[LAK on r2SCAN geometries] low-density amorphous structure of InGaZnO4 at 5.53 grams per cubic centimetre, Zn atom (bonded to 4 O; 2.37 Å from the defect) at an O vacancy holding one H (charge -1; as H on metal; the missing O was bonded to 1 Ga and 2 Zn; nearest metals Ga at 1.6 Å, Zn at 2.4 Å, Zn at 2.8 Å, Zn at 3.3 Å and Ga at 3.3 Å) (remark: such values missed their lab check; a learned potential made the glass; metals trap two of the electrons, and in HSE06 such forms are almost never as stable as charge +1): quadrupole coupling C_Q of ⁶⁷Zn = 33.8 MHz
[LAK on r2SCAN geometries] non-crystalline In–Ga–Zn oxide with [In]:[Ga]:[Zn] = 5:1:6, Zn atom (bonded to 4 O; 3.24 Å from the defect) at an O vacancy (charge +2; the missing O was bonded to 4 In; nearest metals In at 1.7 Å, In at 2.1 Å, In at 2.3 Å, In at 2.5 Å and Zn at 3.2 Å) (remark: such values missed their lab check; a learned potential made the glass; includes a lasting rearrangement of the glass): quadrupole coupling C_Q of ⁶⁷Zn = 44.0 MHz
[LAK on r2SCAN geometries] non-crystalline In–Ga–Zn oxide with [In]:[Ga]:[Zn] = 1:1:4, Zn atom (bonded to 3 O and 1 H; to 4 O without the defect; 1.73 Å from the defect) at an O vacancy holding one H (charge +1; as H on metal; the missing O was bonded to 1 Ga and 2 Zn; nearest metals Ga at 1.7 Å, Zn at 1.9 Å, Zn at 2.9 Å, Ga at 3.4 Å and Zn at 3.4 Å) (remark: such values missed their lab check; a learned potential made the glass): quadrupole coupling C_Q of ⁶⁷Zn = -15.1 MHz
[DFT (r2SCAN)] non-crystalline In–Ga–Zn oxide with [In]:[Ga]:[Zn] = 4:2:3, Zn atom (bonded to 3 O; to 4 O without the defect; 2.62 Å from the defect) at an O vacancy (charge 0; the missing O was bonded to 2 In and 2 Zn; nearest metals In at 1.7 Å, In at 2.2 Å, Zn at 2.2 Å, Zn at 2.6 Å and In at 3.4 Å) (remark: such values missed their lab check; a learned potential made the glass): quadrupole coupling C_Q of ⁶⁷Zn = 54.8 MHz, field-gradient asymmetry η = 0.34
[LAK on r2SCAN geometries] non-crystalline In–Ga–Zn oxide with [In]:[Ga]:[Zn] = 1:2:1, Zn atom (bonded to 5 O; 3.06 Å from the defect) at interstitial H (charge -1; as H on metal; nearest metals Zn at 1.7 Å, Ga at 1.9 Å, Ga at 2.5 Å, Ga at 2.8 Å and Zn at 3.1 Å) (remark: such values missed their lab check; a learned potential made the glass; usually not the lowest form at this charge; includes a lasting rearrangement of the glass): quadrupole coupling C_Q of ⁶⁷Zn = -19.0 MHz
[HSE06 on r2SCAN geometries] amorphous In-Zn oxide (In:Zn = 1:5), Zn atom (bonded to 4 O and 1 H; to 4 O without the defect; 1.90 Å from the defect) at interstitial H (charge -1; as H on metal; nearest metals Zn at 1.6 Å, Zn at 1.9 Å, Zn at 2.4 Å, Zn at 2.4 Å and Zn at 2.9 Å) (remark: such values missed their lab check; a learned potential made the glass; usually not the lowest form at this charge): quadrupole coupling C_Q of ⁶⁷Zn = -24.8 MHz
[HSE06 on r2SCAN geometries] non-crystalline In–Ga–Zn oxide with [In]:[Ga]:[Zn] = 1:1:2, Zn atom (bonded to 4 O; 3.12 Å from the defect) at an O vacancy holding one H (charge -1; as H on metal; the missing O was bonded to 1 In, 1 Ga and 2 Zn; nearest metals In at 1.7 Å, In at 2.1 Å, Zn at 2.2 Å, Ga at 2.7 Å and Zn at 3.2 Å) (remark: such values missed their lab check; a learned potential made the glass; metals trap two of the electrons, and in HSE06 such forms are almost never as stable as charge +1; includes a lasting rearrangement of the glass): quadrupole coupling C_Q of ⁶⁷Zn = -16.6 MHz
[HSE06 on r2SCAN geometries] amorphous In-Ga-Zn oxide (In:Ga:Zn = 2:2:1), Zn atom (bonded to 4 O; 3.61 Å from the defect) at interstitial H (charge -1; as a hydroxyl; nearest metals Ga at 2.3 Å, In at 2.4 Å, In at 2.4 Å, Zn at 2.5 Å and Ga at 2.5 Å) (remark: such values missed their lab check; a learned potential made the glass; it may ionize in a larger cell; metals trap two of the electrons, and in HSE06 such forms are almost never as stable as charge +1): quadrupole coupling C_Q of ⁶⁷Zn = 12.3 MHz